Calculated properties

Q: What does HSE06 give for the Au_Fe defect in FeIr3 [Pm-3m] (site fraction 1/8)?
A: The density of states within about 0.4 eV of the Fermi level is 0.664 states/eV per atom, the spin polarisation near the Fermi level is 7.02 %, the net spin moment of the cell is 28.73 μB and the largest spin moment on one atom is 3.595 μB.

Task: estimate the PBEsol result for the neutral V_Si defect in α-quartz SiO2 (27-atom supercell).
Answer: net spin moment of the cell 4 μB

Q: What does SCAN give for the Pb_Sc defect in thortveitite (Sc2Si2O7) (16.7% Pb-doped)?
A: The net spin moment of the cell is 1 μB and the largest spin moment on one atom is 0.285 μB.

Q: What does PBEsol give for a (100)-oriented film of Y2Mo2Ge2C (thickness: approx. 9 Å, indexing: ordered cell, substitution: Nb for outermost Mo)?
A: The mean distance to the nearest neighbour is 2.304 Å, the height between the outermost atoms is 8.254 Å and the distance from a replaced site to the nearest atom of the rest of the film is 1.928 Å.

Task: estimate the PBEsol result for the Y_Th defect in ThFeH6 [R-3m] (site fraction 1/4).
Answer: lattice constant a 4.369 Å, lattice constant c 10.67 Å, mean distance from the doped site to its 12 nearest neighbours 2.376 Å and change in volume per atom -0.869 %

Task: estimate the LDA result for a (11-20) slab of ScBN2 [P3m1] (4.6 Å thick layer).
Answer: computed smallest direct gap 1.266 eV

Experiment gives undoped SrCu2O2 (tetragonal, I41/amd) a band gap of 3.3 eV (direct).
Task: estimate the HSE06 result for copper-site boron in SrCu2O2 [No. 141] (12.5% B).
Answer: computed widest gap near the Fermi level 2.149 eV and computed gap between filled and empty levels 2.149 eV

Q: What does HSE06 give for Au5Sn2Sb2 [C2/m]?
A: The computed band gap is 0.00 eV.